DFT results

magnesium tantalum oxide MgTa2O6 (space group P42/mnm, #136), Co_{Mg}, on 1 of 4 sublattice sites by r2SCAN+rVV10 → net spin moment of the cell 3 μB, largest spin moment on one atom 2.632 μB
ZrNb2CN2 (space group P-3m1), (10-10) surface, 8.2 Å film by PET-OMat-S (machine-learned potential) → surface energy 2.15 J/m2
intermetallic BaMn2Bi2 (space group I4/mmm, #139), Se_{Bi}, on 1 of 10 sublattice sites by PBEsol (remark: not the ground state; doubtful: it relaxed to a cell whose proportions differ from the given one's by over 8%) → density of states within about 0.4 eV of the Fermi level 0.830 states/eV per atom, spin polarisation near the Fermi level -37.50 %, net spin moment of the cell 38.14 μB, largest spin moment on one atom 3.770 μB
Na2CdSiSeS3 (space group Cm) by AM05 → mean electron mass 0.26 m_e
intermetallic TaMo6 (space group I4/mmm, #139) by HSE06 → calculated band gap 0.00 eV
hafnium zirconium selenide Hf4ZrSe10 (space group C2/m, #12), 2D sheet, thickness 1 layer by r2SCAN+D3(BJ) → ionization energy 5.91 eV
Ti5Ge2Si (space group Fmmm, #69), neutral Ti_{Ge}, 32-atom host supercell, chemical potentials taken from the elemental phases by LDA (remark: doubtful: it includes the strain energy of another functional's geometry) → defect formation energy 2.16 eV
NbW4CrN6 (space group P-6m2), neutral N vacancy (next to 6 W), 48-atom cell by r2SCAN (remark: not the ground state; doubtful: the cells may differ in a second way, such as a distortion that only some of them made, so their differences needn't come from the stated change) → density of states within about 0.4 eV of the Fermi level 0.376 states/eV per atom, spin polarisation near the Fermi level 2.76 %, net spin moment of the cell 9.415 μB, largest spin moment on one atom 2.202 μB
Sb2SnSe5 (space group P1, #1), neutral V_{Se} (site 1 of 5), 32-atom host supercell, chemical potentials taken from the elemental phases by PET-OMat-S+D3(BJ) (machine-learned potential) → defect formation energy 1.12 eV
intermetallic Sc4Ir2Pt (space group R-3m, #166) by PBEsol → volume 18.4 Å³/atom
Sc8Hf2Zr (space group P-1), (110) surface, 8.6 Å film by HSE06 (remark: doubtful: it includes the strain energy of another functional's geometry) → surface energy 1.54 J/m2
scandium bismuth sulfide ScBiS2 (space group C2/c, #15), (010) facet, thickness t = 9.1 Å by PBEsol → surface energy 0.67 J/m2
SrCaMgAsSb (space group Cmc21, #36) by PBEsol → hole mass (harmonic mean over directions) 1.490 m_e, shear modulus (Hill average) 24.70 GPa, Young's modulus (Hill average) 61.47 GPa, Poisson's ratio (Hill average) 0.244, longitudinal speed of sound in a polycrystal 4.252 km/s
intermetallic Sr5CaZn6 (space group Cmmm, #65) by PBEsol (remark: without LO-TO splitting) → top optical phonon 152 cm-1
CaY2Cu2Al7 (space group C2/m), neutral Y vacancy, 36-atom cell by r2SCAN → mean outward shift of the defect site's first shell of neighbours -0.010 Å, largest shift of a host atom 0.189 Å
CoPd2GeSb7 (space group P1, #1) by r2SCAN → volume 22.9 Å³/atom
Zr8In2C3N3 (space group P-3m1), W substituting for Zr (next to 6 C), 1 in 24 by r2SCAN+SOC → density of states within about 0.4 eV of the Fermi level 0.284 states/eV per atom
K2CdSiTe4, slab model of the (100) surface, ~13 Å thick, indexed on the ordered crystal's axes, outermost Te replaced by Se by LDA → ionization energy 5.30 eV
intermetallic Ta2Ru5Co (space group P4/mmm, #123), neutral V_{Ta} (next to 4 Co and 8 Ru), 32-atom supercell by PBEsol → density of states within about 0.4 eV of the Fermi level 1.234 states/eV per atom, net spin moment of the cell 0.000 μB, largest spin moment on one atom 0.000 μB
strontium gold antimonide SrAu4Sb (space group F-43m, #216) by OFR2 → density of states within about 0.4 eV of the Fermi level 0.351 states/eV per atom
hafnium zirconium molybdenum carbide HfZr2MoC4 (space group C2/m, #12), (010) facet, thickness t = 6.4 Å by PBEsol → work function 3.68 eV
intermetallic K8Na3Tl13 (space group R-3m, #166), neutral K_{i}, 24-atom supercell by r2SCAN (remark: doubtful: the average over energy may be far from the value at the Fermi level itself, and can even change the other way) → density of states within about 0.4 eV of the Fermi level 0.292 states/eV per atom
scandium zirconium gallium nitride Sc2ZrGaN (space group P4/mmm, #123), neutral N_{i}, 40-atom host supercell, chemical potentials taken from the elemental phases by PET-MAD-S 1.6 (machine-learned potential) → defect formation energy -2.15 eV
intermetallic Ba3SrMg8 (space group R3m, #160) by HSE06 → density of states within about 0.4 eV of the Fermi level 0.764 states/eV per atom